[GGA-PBEsol] ordered LiMg0.5Hg0.5 (space group No. 123) (remark: doubtful: it includes the strain energy of another functional's geometry): energy of mixing from LiHg and LiMg in the Pm-3m structure = -44.22 meV/atom